Computed values

## nickelic oxide (Ni2O3) (No. 12), temperature: 300
Boltzmann equation in PET-OMat, on a structure that the potential relaxed and DFT didn't results
remark: without scattering by spins
Tr(κ_L)/3 at room temperature (BTE, ML interatomic potential): 10.64 W/m·K
largest principal value of the lattice thermal conductivity tensor at room temperature (machine learning interatomic potential, phonon BTE): 17.94 W/m·K
min. principal κ_L (300 K, BTE, MLIP): 4.26 W/m·K
ratio of κ_L along the most conductive direction to that along the least conductive at room temperature (Boltzmann transport, ML interatomic potential): 4.21
direction-averaged LTC in the isotopically pure limit at room temperature (MLP-based phonon BTE): 10.83 W/m·K
300 K lattice thermal conductivity (LTC) along a from the Peierls–Boltzmann equation using a machine-learned potential: 7.20 W/m·K

## Bi3GaBa3PF2 (No. 28)
r2SCAN, from the optical spectrum results
conduction-electron plasma energy: 3.66 eV

## Y3C2 (No. 164)
optB86b-vdW results
average volume per atom: 20 Å³ per atom

## Pd6TeS8(111) surface (No. 225)
r2SCAN+rVV10 results
surface energy γ: 0.7 J m-2

## Ta9As (P4/nmm)
r2SCAN+rVV10 results
average volume per atom: 18 Å³ per atom

## Al3Li5B2Te10 (No. 82), gap: own, wavelength: 532, thickness: 500
r2SCAN with independent particles and B3LYP's gap results
polarization-dependent absorption edge shift: 0.00 eV
α at λ = 532 nm: 0.00 per μm
maximum theoretical power conversion efficiency (PCE) of a solar absorber layer 500 nm thick: 0.8 %
ion-clamped dielectric constant within the independent-particle approximation (IPA): 5.74
V_d: 13.2

## Tb3PSe2 (No. 71)
r²SCAN results
density: 7.77 g/cc
energy above the convex hull of competing phases: 3 meV atom⁻¹
N(E_F): 0.35 per eV per atom

## BeNbZr2B5 (No. 156)
r²SCAN results
formation enthalpy: -0.9 eV atom⁻¹

## NbCa4Li3Si4(210) surface (No. 215)
r²SCAN results
remark: may be polar
surface energy γ: 0.8 J m-2

## Nd2La2O5 (No. 12)
r2SCAN, from the optical spectrum results
conduction-electron plasma energy: 2.11 eV

## Sc4SiN3 (No. 194)
r²SCAN results
net spin moment: 0.0 μB/atom

## ordered Cs0.5Rb0.5GaO2 (No. 61)
r2SCAN+rVV10 results
density: 5.21 g/cc
energy above the convex hull of competing phases: 2 meV atom⁻¹
cohesive energy per atom: 4.41 eV atom⁻¹

## DyCu2In (Fm-3m), compare: mixture
BEEF-vdW results
formation energy calculated with the BEEF-vdW functional: -0.343 eV atom⁻¹
BEEF-vdW ensemble standard deviation of the formation energy: 0.034 eV atom⁻¹
ensemble uncertainty of the reaction energy for formation from the competing phases: 27 meV atom⁻¹
ensemble fraction with E < E(competing-phase mixture): 48 %

## SbBO6Te (No. 2)
r2SCAN+rVV10 results
formation enthalpy: -1.6 eV atom⁻¹

## potassium trichlorocadmate (KCdCl3) (No. 62), gap: HSE06, wavelength: 589, thickness: 500
r2SCAN+rVV10 with independent particles and HSE06's gap, at 589 nm results
index of refraction at λ = 589 nm (if hν is below the direct bandgap): 1.79
double refraction at 589 nm (if that is longer than the direct-gap wavelength): 0.020

## Zn2Be11S12 (I-4m2)
r²SCAN results
net spin moment: 0.0 μB/atom

## ordered CdGeAs0.5P1.5 (No. 5)
HSE results
computed energy band gap: 1.4 eV

## Cs2Cd2InAlTe6 (C2/c)
HSE results
average volume per atom: 40 Å³ per atom

## Y14N9S5 (No. 166)
r²SCAN results
lowest plasma energy E_p over electric-field directions: 0.72 eV
ratio of the second-largest to the largest principal plasma energy: 1
integrated solar absorptance A_sol of an optically flat surface: 57 %
luminous transmittance in daylight (200 nm film): 9 %
−Re(ε)/Im(ε) at a wavelength of 555 nm: 0.00
spectral reflectance at 555 nm: 10 %

## Pt9AuAs2Se6 (P1)
GGA-PBEsol results
net spin moment: 0.0 μB/atom

## GaNiMg2(331) surface (No. 216), NM calculation
r²SCAN results
remark: perhaps lowered by a distortion
surface energy γ: 0.8 J m-2

## ordered Na0.5Li0.5Ca2SbO (No. 25)
HSE06 with spin-orbit coupling where it matters, at 300 K results
HSE06 density-of-states hole mass m_dh: 0.80 m_e
n-type DOS effective mass m_d* at the HSE06 level: 0.56 m_e

## BeAg2GeTe4 (No. 82), temperature: 300, bands: hse06, carriers: electrons, doping: 19
r2SCAN's bands fitted to HSE06's (with spin-orbit coupling) results
HSE06 band gap of the underlying bands, including spin–orbit coupling: 0.95 eV

## Pd3S (No. 63), spin-orbit: if heavy
r²SCAN results
r2SCAN resistivity of a square wire of width 8 nm at room temperature, including any spin-orbit correction: 35.5 uOhm cm

## cesium metatantalate (CsTaO3) (No. 57), (100)-oriented surface
r²SCAN results
surface energy γ: 0.3 J m-2

## BaCu3O4 (Cmmm)
r2SCAN+U results
formation enthalpy: -1.4 eV atom⁻¹

## Cr3GeB4 (No. 47)
GGA-PBEsol results
formation enthalpy: -0.3 eV atom⁻¹

## HfGe2N4 (No. 164), temperature: 300
Boltzmann equation in r2SCAN+rVV10 results
r²SCAN+rVV10 κ_l,avg at room temperature: 47.4 W/m·K
lowest directional κ_L at room temperature (r2SCAN, phonon BTE): 8.55 W/m·K
max-to-min anisotropy ratio of the phonon thermal conductivity at room temperature from r²SCAN BTE calculations: 7.82
average phonon linewidth-to-frequency ratio at room temperature from the Boltzmann transport equation with r2SCAN: 0.80 %
off-diagonal share of the lattice thermal conductivity at room temperature from r2SCAN Boltzmann transport: 0.00 %

## Tm3Ca2As3TeS (No. 8), temperature: 300
HSE results
highest principal lattice thermal conductivity at room temperature from the Peierls–Boltzmann equation with the HSE06 hybrid functional: 5.88 W/m·K
mean lattice contribution to the thermal conductivity at room temperature with all elements monoisotopic (Boltzmann equation, HSE06): 4.17 W/m·K
4ph share of the total scattering rate of heat-carrying phonons at room temperature (HSE06 phonon BTE): 7.0 %
MFP below which phonons contribute 50% of κ_lat at room temperature (HSE06, BTE): 53.1 nm
lattice thermal conductivity along the a axis at room temperature from the Boltzmann transport equation with HSE06: 2.96 W/m·K
lattice thermal conductivity κ_b at room temperature from HSE06 BTE calculations: 5.88 W/m·K

## V12Al3C8 (P63/mcm)
time-dependent r2SCAN results
main peak position of the TDDFT energy-loss function: 24.4 eV

## MnCa5Cl12(10-2) surface (No. 12)
r2SCAN+U+rVV10 results
surface energy γ: 0.3 J m-2

## ordered GeTe0.75S0.25 (No. 160)
r2SCAN+rVV10 results
formation enthalpy: -0.1 eV atom⁻¹